Compound & Space group & System & Theory & Remark & Surface energy [J/m²] & lab value \\
\hline
rhombohedral LiBi$_{2}$Th$_{4}$Te$_{3}$(0001) surface & R-3m & - & r2SCAN+rVV10 & - & 0.31 & - \\
michenerite (BiPdTe) & - & (210) face & r²SCAN & - & 0.55 & - \\
BaAuGa3 & I4mm & (103) surface & r²SCAN & - & 0.76 & - \\
hexagonal La$_{5}$Sb$_{3}$Br(11-22) surface & P6$_{3}$/mcm & - & r2SCAN+rVV10 & - & 0.96 & - \\
full-Heusler Fe$_{2}$TiSi(331) surface & - & no spin & r2SCAN+rVV10 & - & 3.66 & - \\
hexagonal Ir$_{6}$Sn$_{5}$B$_{2}$(21-30) surface & P-62m & - & r²SCAN & - & 1.30 & - \\
tetragonal Mo$_{5}$B$_{2}$Sb(001) surface & I4/mcm & - & r2SCAN+rVV10 & - & 1.86 & - \\
rhombohedral Ba$_{2}$Rh$_{3}$Ga(10-11) surface & R-3m & - & r²SCAN & - & 0.62 & - \\
hexagonal Ag$_{5}$Au$_{3}$Sn$_{4}$O$_{12}$(11-20) surface & P-62m & - & r²SCAN & - & 0.93 & - \\
trigonal Hf$_{2}$PON(01-11) surface & P3m1 & - & r²SCAN & may be polar & 1.13 & - \\
CsCl-type LuPd(110) surface & Pm-3m & - & PBE & - & 1.07 & - \\
trigonal Er$_{3}$Pt$_{2}$(01-11) surface & P-3m1 & - & r²SCAN & - & 1.10 & - \\
cubic RhPb(221) surface & Pm-3m & - & r2SCAN+rVV10 & - & 0.71 & - \\
Zr2TaNb & Immm & (001) surface & r2SCAN+rVV10 & - & 2.16 & - \\
L21 Cu$_{2}$ZrAl(111) surface & - & - & PBE & - & 1.73 & - \\
monoclinic InPS$_{4}$(11-1) surface & C2/m & - & r2SCAN+rVV10 & - & 0.27 & - \\
tetragonal NiCuH(001) surface & P4/mmm & no spin & r2SCAN+rVV10 & - & 1.79 & - \\
hexagonal close-packed Al(10-11) surface & - & - & r²SCAN & - & 0.94 & Al (Fm-3m): mean surface energy 1.1 J/m² (300 K, approximate) \\
AlMo6S8 & P1 & (010) surface & r²SCAN & - & 0.67 & - \\
cubic inverse perovskite Ca$_{3}$SiO(211) surface & - & - & PBE & - & 0.90 & - \\
cubic LaRhSi(210) surface & P2$_{1}$3 & - & r2SCAN+rVV10 & - & 1.53 & - \\
hexagonal NaF(10-12) surface & P6$_{3}$/mmc & - & r²SCAN & - & 0.56 & - \\
tetragonal LiMgHf$_{2}$Ge$_{2}$(001) surface & P-4m2 & - & PBE & - & 0.99 & - \\
B2 RhBe(210) surface & - & - & r²SCAN & - & 2.54 & - \\
Ca2Hf5Be12 & R-3m & (0001) surface & r²SCAN & - & 0.45 & - \\
rhombohedral CsTh$_{3}$As$_{4}$(0001) surface & R-3m & - & r²SCAN & - & 0.39 & - \\
cubic LaS(211) surface & Pm-3m & - & r²SCAN & - & 0.85 & - \\
AcIrGe & P4/nmm & (001) surface & r2SCAN+rVV10 & - & 0.49 & - \\
CeRh2Si2 & I4/mmm & (112) surface & PBE & - & 1.60 & - \\
NaPaO3 & Pnma & (001) surface & r2SCAN+rVV10 & - & 1.23 & - \\
hexagonal Cs$_{2}$W$_{3}$P$_{3}$(10-10) surface & P-6m2 & another cut & PBE & - & 0.29 & - \\
rock salt PdH(111) surface & - & - & r²SCAN & - & 0.54 & - \\